{"formula": "Ho2RuPt", "sg": "Immm", "case": "(010) surface", "xc": "RPBE", "remark": "on (010), nearest to Ru", "DFT-RPBE N2 dissociation barrier starting from the gas-phase molecule [eV]": 0.54, "RPBE activation energy for N2* dissociation [eV]": 1.53, "ETS for N2 dissociation in RPBE [eV]": 0.54, "E_ads(dissociated N2, adjacent fragments, RPBE) [eV]": -0.76}
{"formula": "Ga2NiLa", "sg": "#63", "case": "(010)-oriented surface", "xc": "RPBE", "remark": "on (010), nearest to Ga", "DFT-RPBE N2 dissociation barrier starting from the gas-phase molecule [eV]": 0.91, "RPBE activation energy for N2* dissociation [eV]": 1.51, "ETS for N2 dissociation in RPBE [eV]": 0.91, "E_ads(dissociated N2, adjacent fragments, RPBE) [eV]": -0.90}
{"formula": "NdCuSi", "sg": "I41md", "case": "(112) surface", "xc": "RPBE", "remark": "on the Si side of (112), nearest to Si", "DFT-RPBE N2 dissociation barrier starting from the gas-phase molecule [eV]": 1.27, "E_ads(dissociated N2, adjacent fragments, RPBE) [eV]": -0.68}
{"formula": "Ru5V2TiGe2", "sg": "#166", "case": "(0001)-oriented surface", "xc": "RPBE", "remark": "on the Ru side of (0001), nearest to V", "DFT-RPBE N2 dissociation barrier starting from the gas-phase molecule [eV]": 0.22, "RPBE activation energy for N2* dissociation [eV]": 0.83, "ETS for N2 dissociation in RPBE [eV]": 0.22, "E_ads(dissociated N2, adjacent fragments, RPBE) [eV]": -1.63}
{"formula": "Ni3La", "sg": "#166", "case": "(0001)-oriented surface", "xc": "RPBE", "DFT-RPBE N2 dissociation barrier starting from the gas-phase molecule [eV]": 0.29, "RPBE activation energy for N2* dissociation [eV]": 0.75, "ETS for N2 dissociation in RPBE [eV]": 0.29, "RPBE E_ads(N2, molecular) [eV]": -0.46, "E_ads(dissociated N2, adjacent fragments, RPBE) [eV]": -0.38}
{"formula": "PtIrHo2", "sg": "#123", "case": "(110)-oriented surface", "xc": "RPBE", "DFT-RPBE N2 dissociation barrier starting from the gas-phase molecule [eV]": 1.09, "RPBE activation energy for N2* dissociation [eV]": 1.24, "ETS for N2 dissociation in RPBE [eV]": 1.09, "RPBE E_ads(N2, molecular) [eV]": -0.15, "E_ads(dissociated N2, adjacent fragments, RPBE) [eV]": -0.39}
{"formula": "Ru3ThC", "sg": "#221", "case": "(100)-oriented surface", "xc": "RPBE", "DFT-RPBE N2 dissociation barrier starting from the gas-phase molecule [eV]": 0.16, "RPBE activation energy for N2* dissociation [eV]": 1.40, "ETS for N2 dissociation in RPBE [eV]": 0.16, "RPBE E_ads(N2, molecular) [eV]": -1.24, "E_ads(dissociated N2, adjacent fragments, RPBE) [eV]": -1.08}
{"formula": "AlNiLa", "sg": "#12", "case": "(100)-oriented surface", "xc": "RPBE", "remark": "on (100), nearest to Al", "DFT-RPBE N2 dissociation barrier starting from the gas-phase molecule [eV]": 0.37, "RPBE activation energy for N2* dissociation [eV]": 0.57, "E_ads(dissociated N2, adjacent fragments, RPBE) [eV]": -1.83}
{"formula": "Be2Ni7Ca3", "sg": "#166", "case": "(0001)-oriented surface", "xc": "RPBE", "DFT-RPBE N2 dissociation barrier starting from the gas-phase molecule [eV]": 0.62, "RPBE activation energy for N2* dissociation [eV]": 1.71, "ETS for N2 dissociation in RPBE [eV]": 0.62, "RPBE E_ads(N2, molecular) [eV]": -1.09}
{"formula": "GaNiCe", "sg": "#62", "case": "(101)-oriented surface", "xc": "RPBE", "remark": "on (101), with the saddle 0.02 eV below the gas", "DFT-RPBE N2 dissociation barrier starting from the gas-phase molecule [eV]": 0.00}
{"formula": "Rh5Ca2B4", "sg": "#69", "case": "(010)-oriented surface", "xc": "RPBE", "DFT-RPBE N2 dissociation barrier starting from the gas-phase molecule [eV]": 1.54, "RPBE activation energy for N2* dissociation [eV]": 2.40, "ETS for N2 dissociation in RPBE [eV]": 1.54, "RPBE E_ads(N2, molecular) [eV]": -0.86, "E_ads(dissociated N2, adjacent fragments, RPBE) [eV]": 0.05}
{"formula": "Ru4SrKP4", "sg": "#65", "case": "(001)-oriented surface", "xc": "RPBE", "DFT-RPBE N2 dissociation barrier starting from the gas-phase molecule [eV]": 2.31, "RPBE activation energy for N2* dissociation [eV]": 2.65, "ETS for N2 dissociation in RPBE [eV]": 2.31, "RPBE E_ads(N2, molecular) [eV]": -0.35}
{"formula": "Ir3Ru5B4", "sg": "#187", "case": "(0001)-oriented surface", "xc": "RPBE", "remark": "on the first side of (0001), nearest to Ir", "DFT-RPBE N2 dissociation barrier starting from the gas-phase molecule [eV]": 2.31, "RPBE activation energy for N2* dissociation [eV]": 2.65, "ETS for N2 dissociation in RPBE [eV]": 2.31, "E_ads(dissociated N2, adjacent fragments, RPBE) [eV]": 0.43}
{"formula": "Ni2SmSi2", "sg": "#139", "case": "(103)-oriented surface", "xc": "RPBE", "DFT-RPBE N2 dissociation barrier starting from the gas-phase molecule [eV]": 1.32, "RPBE activation energy for N2* dissociation [eV]": 1.61, "ETS for N2 dissociation in RPBE [eV]": 1.32, "RPBE E_ads(N2, molecular) [eV]": -0.29, "E_ads(dissociated N2, adjacent fragments, RPBE) [eV]": -0.24}
{"formula": "ThIrSn", "sg": "P-62m", "case": "(11-21) surface", "xc": "RPBE", "DFT-RPBE N2 dissociation barrier starting from the gas-phase molecule [eV]": 1.16, "ETS for N2 dissociation in RPBE [eV]": 1.16}
{"formula": "NiScSi", "sg": "#62", "case": "(101)-oriented surface", "xc": "RPBE", "DFT-RPBE N2 dissociation barrier starting from the gas-phase molecule [eV]": 1.04, "RPBE activation energy for N2* dissociation [eV]": 1.37, "ETS for N2 dissociation in RPBE [eV]": 1.04, "RPBE E_ads(N2, molecular) [eV]": -0.33, "E_ads(dissociated N2, adjacent fragments, RPBE) [eV]": -0.71}
{"formula": "Pt2RhNi2", "sg": "#107", "case": "(001)-oriented surface", "xc": "RPBE", "remark": "on the Rh side of (001), nearest to Rh", "DFT-RPBE N2 dissociation barrier starting from the gas-phase molecule [eV]": 1.40, "RPBE activation energy for N2* dissociation [eV]": 1.63, "ETS for N2 dissociation in RPBE [eV]": 1.40, "E_ads(dissociated N2, adjacent fragments, RPBE) [eV]": 0.93}
{"formula": "CaLaPdGa", "sg": "Amm2", "case": "(001) surface", "xc": "RPBE", "remark": "on the La side of (001), nearest to Ga", "DFT-RPBE N2 dissociation barrier starting from the gas-phase molecule [eV]": 0.30, "RPBE activation energy for N2* dissociation [eV]": 0.66, "ETS for N2 dissociation in RPBE [eV]": 0.30, "E_ads(dissociated N2, adjacent fragments, RPBE) [eV]": -1.36}
{"formula": "Zn2Ba3Li3P2", "sg": "#160", "case": "(0001)-oriented surface", "xc": "RPBE", "DFT-RPBE N2 dissociation barrier starting from the gas-phase molecule [eV]": 1.09, "RPBE activation energy for N2* dissociation [eV]": 1.37, "ETS for N2 dissociation in RPBE [eV]": 1.09, "RPBE E_ads(N2, molecular) [eV]": -0.28, "E_ads(dissociated N2, adjacent fragments, RPBE) [eV]": -0.29}
{"formula": "Al2CuMg", "sg": "#63", "case": "(010)-oriented surface", "xc": "RPBE", "remark": "on (010), nearest to Al", "DFT-RPBE N2 dissociation barrier starting from the gas-phase molecule [eV]": 1.38, "RPBE activation energy for N2* dissociation [eV]": 1.45, "ETS for N2 dissociation in RPBE [eV]": 1.38, "E_ads(dissociated N2, adjacent fragments, RPBE) [eV]": 0.68}
{"formula": "Os2CaB2", "sg": "#70", "case": "(111)-oriented surface", "xc": "RPBE", "remark": "on (111), nearest to B and Os", "DFT-RPBE N2 dissociation barrier starting from the gas-phase molecule [eV]": 0.46, "RPBE activation energy for N2* dissociation [eV]": 1.66, "ETS for N2 dissociation in RPBE [eV]": 0.46, "E_ads(dissociated N2, adjacent fragments, RPBE) [eV]": -1.19}